Calculations on a (101)-oriented tetragonal intermetallic LaY4Al5 surface [P4/mmm] (10.6-Å-thick slab) with rev-vdW-DF2 (remark: doubtful: it includes the strain energy of another functional's geometry) yield a specific surface energy of 1.46 J m-2.
With OFR2, we obtain for the (110) surface of NiCuAl2 [Fm-3m] (10.3 Å film) (remark: doubtful: it includes the strain energy of another functional's geometry) a specific surface energy of 1.43 J m-2.
Calculations on a (010)-oriented orthorhombic intermetallic ScZrZn3 surface [Cmcm] (12.7-Å-thick slab) with DFT-PBEsol yield a specific surface energy of 1.29 J m-2.
With MACE-MPA-0 (machine-learned potential), we obtain for a (001)-oriented orthorhombic intermetallic Sc5Rh6Ga surface [Immm] (13.3-Å-thick slab) a specific surface energy of 1.61 J m-2.
Calculations on a (11-20)-oriented trigonal CrWCN surface [P3m1] (7.0-Å-thick slab) with DFT-r2SCAN (remark: doubtful: it includes the strain energy of another functional's geometry) yield a specific surface energy of 3.12 J m-2.
Calculations on a (10-10)-oriented rhombohedral intermetallic Ca4In3 surface [R-3] (8.3-Å-thick slab) with DFT-HSE06 (remark: doubtful: it includes the strain energy of another functional's geometry) yield a specific surface energy of 0.65 J m-2.
Calculations on a (010)-oriented orthorhombic intermetallic Pt4Pd3 surface [Immm] (7.8-Å-thick slab) with r²SCAN+SOC (remark: doubtful: it includes the strain energy of another functional's geometry) yield a specific surface energy of 1.90 J m-2.
With DFT-r2SCAN, we obtain for the (010) surface of AgSnCrSe3 [Cmcm] (14.4 Å film) a specific surface energy of 0.22 J m-2.
Calculations on the (110) surface of MgYNiCu [F-43m] (11.4 Å film) with DFT-PBEsol yield a specific surface energy of 1.19 J m-2.
Calculations on a (100)-oriented tetragonal LaRu2SiAs surface [I4mm] (8.4-Å-thick slab) with DFT-HSE06 (remark: doubtful: it includes the strain energy of another functional's geometry) yield a specific surface energy of 1.90 J m-2.
Calculations on the (100) surface of MgPd8 [I4/mmm] (12.4 Å film) with PET-OMAD-S (machine-learned potential) yield a specific surface energy of 1.93 J m-2.
Calculations on a (110)-oriented tetragonal intermetallic Ti2NbPd surface [P4/mmm] (11.2-Å-thick slab) with DFT-PBEsol yield a specific surface energy of 2.20 J m-2.
Calculations on a (001)-oriented monoclinic RhAsP surface [P21/c] (11.0-Å-thick slab) with DFT-PBEsol yield a specific surface energy of 1.35 J m-2.
Calculations on a (100)-oriented tetragonal intermetallic V3Ru4Ni surface [I4/mmm] (10.5-Å-thick slab) with SevenNet-l3i5 (machine-learned potential) yield a specific surface energy of 1.96 J m-2.
With DFT-HSE06, we obtain for a (100)-oriented tetragonal intermetallic Zr2AuAl2 surface [P4/mbm] (16.4-Å-thick slab) (remark: doubtful: it includes the strain energy of another functional's geometry) a specific surface energy of 1.98 J m-2.
Calculations on a (010)-oriented monoclinic calcium yttrium oxide CaYO4 surface [Cm] (7.5-Å-thick slab) with DFT-PBEsol yield a specific surface energy of 0.98 J m-2.
With DFT-HSE06, we obtain for the (110) surface of KHgTlTe [F-43m] (11.3 Å film) (remark: doubtful: the cells may differ in a second way, such as a distortion that only some of them made, so their differences needn't come from the stated change) a specific surface energy of 0.12 J m-2.
Calculations on a (110)-oriented tetragonal intermetallic HfTi3Pd2 surface [P4mm] (8.8-Å-thick slab) with SevenNet-l3i5 (machine-learned potential) yield a specific surface energy of 1.26 J m-2.
Calculations on a (110)-oriented tetragonal manganese aluminum silicide Mn2AlSi surface [P4/mmm] (4.1-Å-thick slab) with DFT-HSE06 (remark: doubtful: it includes the strain energy of another functional's geometry) yield a specific surface energy of -0.05 J m-2.
With SevenNet-l3i5 (machine-learned potential), we obtain for a (10-10)-oriented trigonal intermetallic RuIr2Co2 surface [P-3m1] (6.9-Å-thick slab) a specific surface energy of 2.75 J m-2.
Calculations on a (010)-oriented orthorhombic intermetallic TaW3Mo4 surface [Immm] (6.7-Å-thick slab) with DFT-PBEsol yield a specific surface energy of 3.37 J m-2.
With DFT-HSE06, we obtain for a (100)-oriented orthorhombic intermetallic Au5Ag2Al surface [Pbam] (11.2-Å-thick slab) (remark: doubtful: it includes the strain energy of another functional's geometry) a specific surface energy of 0.95 J m-2.
Calculations on the (100) surface of La6Ag5Al [Cmmm] (7.9 Å film) with DFT-r2SCAN yield a specific surface energy of 0.84 J m-2.
Calculations on a (11-20)-oriented trigonal MgPb2SSe2 surface [P3m1] (4.1-Å-thick slab) with PET-OMat-S (machine-learned potential) yield a specific surface energy of 0.15 J m-2.
Calculations on a (100)-oriented monoclinic intermetallic V6Mo surface [C2/m] (13.3-Å-thick slab) with PET-MAD-S 1.6 (machine-learned potential) yield a specific surface energy of 3.13 J m-2.
With DFT-PBEsol, we obtain for the (001) surface of AuCu [I41/amd] (12.0 Å film) a specific surface energy of 1.39 J m-2.
Calculations on the (111) surface of L12 MnPd3 [Pm-3m] (6.7 Å film) with HISS (remark: doubtful: it includes the strain energy of another functional's geometry) yield a specific surface energy of 1.30 J m-2.
Calculations on the (10-10) surface of Pd2Te3 [P-3m1] (3.5 Å film) with DFT-r2SCAN yield a specific surface energy of 0.26 J m-2.
With DFT-r2SCAN, we obtain for a (110)-oriented tetragonal intermetallic Mg2Sc2Co surface [I4/mmm] (8.8-Å-thick slab) a specific surface energy of 1.24 J m-2.
Calculations on the (010) surface of TiCo6Al5 [Cmmm] (12.0 Å film) with SOGGA (remark: doubtful: it includes the strain energy of another functional's geometry) yield a specific surface energy of 2.37 J m-2.
With DFT-HSE06, we obtain for the (10-11) surface of Sr4In2Ga [R-3m] (4.8 Å film) (remark: doubtful: it includes the strain energy of another functional's geometry) a specific surface energy of 0.60 J m-2.
With DFT-HSE06, we obtain for a (010)-oriented monoclinic CdZn3S3Te surface [Cm] (9.9-Å-thick slab) a specific surface energy of 0.16 J m-2.